Calculated properties

According to PBEsol, Pb7S4Se3 [R3m] has an energy relative to the R-3m order with 29% unlike pairs of 0.006 meV/atom.
According to PBE, Sc4In3N7 [No. 166] (43% unlike-species pairs, R-3m ordering) has an energy relative to the R-3m order with 29% unlike pairs of 10.08 meV/atom.